According to LDA, ZrCoNiSi2 in I-4m2 (+2% uniaxial strain along [001], other dimensions held) has an average DOS within approximately ±0.2 eV of the Fermi level of 0.689 states/eV per atom, a spin polarisation in the vicinity of the Fermi level of 4.93 % and a largest local magnetic moment (spin contribution) of 0.481 μB.

According to MS-B86bl, SrCd2Ga2 in I4/mmm has an average DOS within approximately ±0.2 eV of the Fermi level of 0.349 states/eV per atom.

At the HSE06 level, CaRh3Sn2 in P6mm (remark: doubtful) shows an average DOS within approximately ±0.2 eV of the Fermi level of 0.267 states/eV per atom.

According to SCAN, orthorhombic ordered PtCd0.5Zn0.5 in Pmmm has an average DOS within approximately ±0.2 eV of the Fermi level of 0.232 states/eV per atom and an average electron speed at the Fermi level of 10.39 10⁵ m/s.